GGA-PBE run on Ti2ZrHf2N5 (I4/mmm, #139), O-on-N substitution (next to 4 Hf, 1 Ti and 1 Zr), dopant: O, 20% finished: lattice constant a = 3.146 Å, lattice constant c = 22.36 Å, mean distance from the doped site to its 6 nearest neighbours = 2.262 Å, change in volume per atom = 0.076 %
PBE+D3(BJ) run on Sb4Se3Te3 (Pm), Br substituting for Te (site 1 of 3), 1 in 12 finished: lattice constant a = 7.163 Å, lattice constant b = 4.181 Å, lattice constant c = 10.03 Å, mean distance from the doped site to its 6 nearest neighbours = 3.219 Å, change in volume per atom = 0.325 %
GGA-PBE run on Ga3AlAs2Bi2 (Pm, #6) finished: lattice constant a = 7.450 Å, lattice constant b = 4.298 Å, lattice constant c = 7.510 Å, β of the conventional cell = 109.3 °
GGA-PBEsol run on H2Cd2O2BrCl (P3m1, #156) finished: lattice constant a = 3.697 Å, lattice constant c = 10.40 Å, density = 5.049 g/cm³, mean distance to the nearest neighbour = 1.739 Å, shortest distance between two atoms = 0.982 Å
GGA-PBEsol run on InSc3Y3N7 (R3m, #160), Ga-on-Sc substitution (site 2 of 3), on 1 of 9 sublattice sites finished: lattice constant a = 3.307 Å, lattice constant c = 55.91 Å, mean distance from the doped site to its 6 nearest neighbours = 2.290 Å, change in volume per atom = -0.466 %
GGA-PBEsol run on ZrSiC2 (P3m1), As substituting for C (site 6 of 6), 1 in 18 finished: lattice constant a = 3.340 Å, lattice constant c = 16.83 Å, mean distance from the doped site to its 3 nearest neighbours = 2.421 Å, change in volume per atom = 3.051 %
r²SCAN run on NaNCO (R3m, #160) finished: lattice constant a = 3.580 Å, lattice constant c = 15.06 Å; vs experiment: a = 3.576, c = 15.1 Å
PBE+D3(BJ) run on TaNbW2S8 (Pmm2) finished: lattice constant a = 3.230 Å, lattice constant b = 11.96 Å, lattice constant c = 5.606 Å